Calculated properties

At the transition-state theory on HSE06-D3(BJ)//r2SCAN+rVV10 level, the reaction O-H* + SiH2Cl2 → O-SiH2Cl* + HCl (first ligand exchange) on Ge(100)-(2×1) with OH-Ge-Ge-H dimers, all oriented the same way along the row (surface cell area 1.28 nm²) (remark: r2SCAN+rVV10 missed its lab check on barriers) shows a log10 of the gas-surface reaction rate in s⁻¹ per free site at a reactant gas pressure of 1 Torr and 100 °C of 4.5, a log10 of the gas-surface reaction rate in s⁻¹ per free site at a reactant gas pressure of 1 Torr and 200 °C of 3.7, a log10 of the gas-surface reaction rate in s⁻¹ per free site at a reactant gas pressure of 1 Torr and 300 °C of 3.1, a log10 of the gas-surface reaction rate in s⁻¹ per free site at a reactant gas pressure of 1 Torr and 400 °C of 2.8, a lg(k/s⁻¹), adsorbed state → TS, at 100 °C of 9.5 and a lg(k/s⁻¹), adsorbed state → TS, at 200 °C of 10.2.
According to DFT-HSE06, a substitutional aluminum impurity at the hafnium site paired with a substitutional tantalum impurity at the hafnium site in m-hafnium dioxide (charge -1, spin 1/2, about C1 symmetry, nucleus: O with 1 Ta at 2.02 Å and 2 Hf at 2.09 to 2.12 Å, 2.02 Å from the atom with the most spin) has a smallest-magnitude principal value of the ¹⁷O hyperfine tensor of -2.13 MHz, a principal component of A(¹⁷O) with the second-largest magnitude of 5.97 MHz, a principal component of A(¹⁷O) with the largest absolute value of 7.82 MHz and a core contribution to the ¹⁷O Fermi contact term of 0.42 MHz.
According to r2SCAN+rVV10, the reaction O-H* + SiH3(NsBu2) → O-SiH3* + HNsBu2 (first ligand exchange; NsBu2 = di-sec-butylamido) on OH-terminated amorphous SiO2 (4.1 OH nm⁻²) (1.45 nm² surface cell) (remark: one patch of a glass that a learned potential made) has a zero-point correction to the activation barrier (from an intermediate) of -0.02 eV, a vibrational zero-point contribution to the saddle-point energy relative to the reactants at infinite separation of -0.09 eV, a ZPE correction to the pre-reaction adsorption energy of 0.01 eV and a change in zero-point energy from isolated reactants to isolated products of 0.03 eV.
According to PBE0-D3(BJ)//ωB97X-D3(BJ), the homogeneous gas-phase protolytic reaction between Al(C2H5)3 and CH3CH2OH producing Al(CH3CH2O)(C2H5)2 and C2H6 (remark: the same calculation in ωB97M-V missed its lab check on activation energies) has an enthalpic barrier at 298 K from infinitely separated reactants along the singlet reaction path of -34.6 kJ/mol.
According to HISS, chlorine incorporated in place of oxygen in an amorphous InGaZnO4 network quenched at 3 kelvin per picosecond (site mean) (remark: a learned potential made the glass; not checked against measurements; a lower hop is often missed; one hop doesn't show how mobile it is; the sites that gave a value needn't be typical) has a lowest barrier to a single site-to-site hop of Cl, q = +1 of 2.29 eV.
According to DFT-HSE06, Al on Pb's site in rock-salt PbSe [Fm-3m] has a nearest-neighbour distance dNN of Al (neighbour: Se), charge +1 of 2.42 Å and a displacement of Al from the lattice site in charge state +1 of 0.66 Å.
At the RPBE//rev-vdW-DF2 level, the reaction Ru(cymene)(chd)* → Ru(cymene)* + chd* on Ru(10-15) precovered with 5.9 CO per nm² (1.69 nm² cell, chd: 1,3-cyclohexadiene, cymene: p-cymene) shows a change in transition-state energy from the clean surface, with both energies relative to the gas of 3.50 eV.
According to BEEF-vdW on rev-vdW-DF2 geometries, an ordered monolayer of the carboxylic acid C7H5F9O2 (R-COOH → RCOO* + H*, R = 1H,1H,2H,2H-perfluorohexyl, H* on a surface anion) on pristine α-Al2O3(0001) (coverage 2.56 molecules nm⁻², 1 per surface cell) (remark: this kind of calculation missed its lab check; such changes were mostly too negative; includes a rearrangement of the surface) has a work function change upon coating (vacuum level shift, no band bending) of -0.60 eV.
According to TASK on r2SCAN geometries, GaAlAs2 (P-4m2) with Zn on 3.12% of the Ga sites (3.4×10²⁰ cm⁻³) (ordered alloy, periodic array of neutral dopants, at the undoped r2SCAN lattice, no spin-orbit coupling) (remark: not checked against measurements) has a valence band maximum relative to the Fermi level in the undoped crystal with the same hole density and a uniform neutralising background of 0.126 eV.
At the RPBE level, intergranular diffusion of H along the Σ9 (114)[1-10] symmetric tilt boundary in bcc W (remark: the same calculation in r2SCAN missed its lab check) shows a ΔE_seg (reference: most stable solute site in bulk W, negative = segregation favored) of -1.02 eV.
According to harmonic transition-state theory on r2SCAN+rVV10//rev-vdW-DF2, Al(C2H5)2I* → Al(C2H5)2* + I* on Al/Cu-terminated θ-CuAl2(101) (remark: the same calculation in rev-vdW-DF2 missed its lab check on barriers; a bond is so stretched that an adsorbate may be little more than its pieces; no saddle was found on the path) has a log10 k_fwd (s⁻¹) at 200 °C of 11.7, a log10 k_fwd (s⁻¹) at 300 °C of 12.0 and a log10 k_fwd (s⁻¹) at 400 °C of 12.2.
According to r2SCAN+rVV10, a short-circuited TaN(111)/Hf0.5Zr0.5O2(001)/TaN(111) capacitor with a polar Pca2_1 film and Ta-terminated electrodes (8 cation planes thick, ordered alloy, rock-salt TaN strained to fit the film, abrupt single-domain model, polarization counted from cubic fluorite, with 1 O added for each outermost cation at its top interface, polarized toward the top interface) (remark: not checked against measurements; an electrode reconstructed) has a zero-field out-of-plane polarisation of the structure at the film centre, referenced to the cubic fluorite phase of 50.6 μC/cm², an electric flux density D at mid-thickness of the film of 49.7 μC/cm² and a mid-film ε⊥ (vs. bulk clamped to the film's in-plane lattice) of 0.0 %.
At the PBEsol (partly with r2SCAN force constants) + T-matrix and Boltzmann transport level, a substitutional tin impurity at the carbon site in 3C-carborundum [F-43m] (charge state +3, 3 unpaired electrons, free-carrier scattering neglected, defect concentration 1 × 10²⁰ cm⁻³) (remark: the same calculation in r2SCAN missed its lab check on dopants that give free carriers; leaves out scattering by the defect's spin or reorientation; from a small supercell, whose images affect the defect strongly) shows an average inverse relaxation time for phonon-defect scattering at 2 THz (mass term only) of 1.5 ns⁻¹, an average inverse relaxation time for phonon-defect scattering at 3 THz (mass term only) of 13 ns⁻¹, an average inverse relaxation time for phonon-defect scattering at 4 THz (mass term only) of 120 ns⁻¹, an average inverse relaxation time for phonon-defect scattering at 6 THz (mass term only) of 220 ns⁻¹, an average inverse relaxation time for phonon-defect scattering at 8 THz (mass term only) of 75 ns⁻¹ and an average inverse relaxation time for phonon-defect scattering at 12 THz (mass term only) of 86 ns⁻¹.
At the DFT-PBEsol level, a (110)-stacked superlattice of perovskite-structured SrTiO3 and SrHfO3 (3/1 periodicity in cation planes, mechanically free, P21 space group, pseudocubic axes chosen so that a ≤ b) (remark: not checked against measurements; the cell is polar, so this may be a frozen ferroelectric's response; omits the quantum motion that keeps real SrTiO3 non-polar) shows an ionic polarisation using formal charges of 15.9 μC/cm².
According to r2SCAN-D4/SMD//B3LYP-D4, the aqueous cleavage of the Zr-O bond of ZrF3-OZr(OH)3 (a cluster model of ZrO2) by HF (3 further explicit waters, etchant at 1 mol/L, a path on which the metal first binds the new group) (remark: this method missed its lab check; the change with temperature is unreliable; the metal has fewer neighbors than in many solids, so may react far more easily than its film; the metal may hold too few waters; ωB97M-V's barriers on metals are below measured ones; forms with a further bridge, which can be much lower, were left out) has a per-bond log10 TST rate (rate in s⁻¹) for 1 M etchant at T = 80 °C of 4.8.
According to r2SCAN on r2SCAN+rVV10 geometries, a surface Ta atom (bonded to 10 Ta, and to C of the adsorbate; level with the adsorbate-free surface's top heavy atom) beside reacted Pt(MeCp)Me3 (split into C8H13Pt (on Ta) and CH3 (on Ta)) on bare Ta(110) (coverage 0.81 per nm²) (remark: other products may be lower) has a Bader atomic charge q(Ta) in the electronic ground state of 0.18 e and a final-state Bader charge of Ta, including the core-hole charge of -0.53 e.